Ir₄GdB₄ (P4₂/n), 193Ir Mössbauer spectrum; r²SCAN; quadrupole splitting ΔEQ of Ir: 2.00 mm/s; zz component of the Ir electric-field-gradient tensor in its principal axis system: 11.4 ×10²¹ V/m²; asymmetry parameter of the electric field gradient at Ir: 0.95
HfIr2Si2 (I4/mmm); r²SCAN; Ir NQCC (absolute value): 99.3 MHz; highest Ir NQR frequency: 49.7 MHz
C₁₄H₁₄N₂O₃ (P1̄); r2SCAN+rVV10 shifted to the HSE06 gap; Abbe value: 10
Bi₂Ba₅O₁₀ (Cc), holes; r2SCAN + spin-orbit coupling (remark: The holes are so heavy that they may hop rather than move in bands, which the calculation assumes); Seebeck coefficient at 900 K and a carrier concentration of 1e+18 cm⁻³: 868 uV/K; Seebeck coefficient at 900 K and a carrier concentration of 1e+19 cm⁻³: 671 uV/K; Seebeck coefficient at 900 K and a carrier concentration of 1e+20 cm⁻³: 473 uV/K; Seebeck coefficient at 900 K and a carrier concentration of 1e+21 cm⁻³: 275 uV/K
CuAuTeSe3 (P21/m), electrons; r2SCAN + spin-orbit coupling (remark: The undoped crystal's own electrons and holes change the coefficient by 10 μV/K or more up to 10¹⁹ per cm³ at 300 K, up to 10²⁰ at 600 K and up to 10²⁰ at 900 K, and the second set's often at heavier doping and lower temperature too. Those values hang on the gap, and on giving electrons and holes the same relaxation time. r2SCAN usually makes a gap too narrow. HSE06 gives these bands a gap of 0.37 eV); peak thermoelectric power factor per relaxation time at 600 K: 11 ×10¹⁰ W/(m K² s); peak thermoelectric power factor per relaxation time at 900 K: 20 ×10¹⁰ W/(m K² s)
CoFr₂Cl₅ (I4mm); r2SCAN+U+rVV10 shifted to the HSE06 gap; calculated onset–gap separation (E_onset − E_gap): 0.30 eV; photon energy at which the direct absorption coefficient reaches 10 μm⁻¹: 2.01 eV; α_dir(589 nm): 14 per μm; maximum theoretical PV efficiency for a 0.5-micrometer-thick absorber (direct absorption only): 17.3 %
ErSb/AlGaN₂(0001); r²SCAN; energy per unit interface area: 0.78 J/m^2
Pd₃AgCl₈ (C2/m); r2SCAN+rVV10 shifted to the HSE06 gap; α_dir(589 nm): 25 per μm
tetragonal NbAs(001)/trigonal Hf₂N₂S(011̄1) interface; r2SCAN+rVV10 (remark: this method failed a lab check: work of separation); work of separation: 1.19 J/m^2
monostrontium ruthenate (SrRuO₃) (P6₃mc); r2SCAN shifted to the HSE06 gap; α_dir(589 nm): 54 per μm
Hf3IrCu2Al3 (P-62m), 193Ir Mössbauer spectrum; r²SCAN; quadrupole splitting ΔEQ of Ir: -2.18 mm/s; zz component of the Ir electric-field-gradient tensor in its principal axis system: -14.1 ×10²¹ V/m²; asymmetry parameter of the electric field gradient at Ir: 0.00
Ca3Al2N4 (C2/c), N on Al's site; r2SCAN with HSE06 band edges; zero-phonon energy for hole capture at a centre of charge -1: 1.87 eV; lattice relaxation energy for hole capture by the -1 charge state: 0.80 eV; avg. phonon energy (h⁺ capture at q = -1): 73 meV; S (Huang–Rhys, lower bound) for h⁺ capture at q = -1: 10.9; classical hole capture barrier from the configuration coordinate diagram (initial charge -1): 0.36 eV; peak photon energy emitted if hole capture by the -1 charge state is radiative: 1.08 eV
CrV₂As₄ (C2/m); r2SCAN + spin-orbit coupling; magneto-crystalline anisotropy energy density K_MCA: 0.20 MJ/m³; magnetocrystalline anisotropy energy: 0.051 meV per magnetic atom; magnetic anisotropy field HK: 1.3 T; magnetic hardness parameter: 1.30; theoretical maximum energy product: 30 kJ/m³
Rb₂O₂H₂SeCl₄ (Cmc2₁); r²SCAN; upper bound on the polarization switching barrier: 139 meV per atom; upper bound on the polar well depth: 139 meV per atom; ideal polarisation reversal field (upper limit): 235 MV/cm
amorphous La₂₀Al₂₀O₆₀, Se-on-Al substitution, site average; HSE (remark: this method missed its lab check; a learned potential made the glass; only 2 of 6 sites gave a value); vertical charge transition level above the VBM, charge +2 to +1: 2.51 eV; vertical transition level (+2 → +1), depth below the conduction band minimum: 2.77 eV; vertical charge transition level above the VBM, charge +1 to 0: 5.16 eV; vertical transition level (+1 → 0), depth below the conduction band minimum: 0.09 eV
Pt12Ga3Si (P4/mmm); r²SCAN; zz component of the Si electric-field-gradient tensor in its principal axis system: -0.29 ×10²¹ V/m²